Computed values

Ag5Ge (C2/m) by DFT (PBEsol) → bulk modulus K 112 GPa
BaCdOPo (P6_3mc) by PET-MAD-S 1.6 (machine-learned potential) → bulk modulus K 44 GPa
Hf2PdAu (Fm-3m) by HSE12s → bulk modulus K 155 GPa
BaCa5Sr3Mg3 (Cmm2) by PET-MAD-S 1.6 (machine-learned potential) → bulk modulus K 16 GPa
ScInS2 (R-3m) by PET-MAD-S 1.6+D3(BJ) (machine-learned potential) → bulk modulus K 53 GPa
CdHg2Zn2Se5 (Imm2) by Stillinger-Weber (force field) → bulk modulus K 57 GPa
BaSr2Ca2O5 (C2/m) by SevenNet-0 (machine-learned potential) → bulk modulus K 82 GPa
ZrIr2In (P4/mmm) by DFT (PBEsol) → bulk modulus K 213 GPa
InGa2AlSb4 (P3m1) by PET-MAD-S 1.6 (machine-learned potential) → bulk modulus K 47 GPa
InBiTe2 (R-3m) by DFT (PBEsol) → bulk modulus K 38 GPa
InAlSSe (Pm) by PET-MAD-S 1.6+D3(BJ) (machine-learned potential) → bulk modulus K 33 GPa
HgZn2SSe2 (Cm) by DFT (PBEsol) → bulk modulus K 64 GPa
LuCu2 (Fd-3m) by SevenNet-l3i5 (machine-learned potential) → bulk modulus K 91 GPa
In5AlP4Bi2 (P3m1) by DFT (PBEsol) → bulk modulus K 53 GPa
W5NbRh2 (P-4m2) by DFT (PBEsol) → bulk modulus K 296 GPa
AgScS2 (I-42d) by DFT (PBEsol) → bulk modulus K 64 GPa